First-principles data

GeMnTe$_4$ (#12) / rVV10 / minimum optical phonon frequency ω$_{min}$ at the Γ point (imaginary modes negative) 52.17 cm-1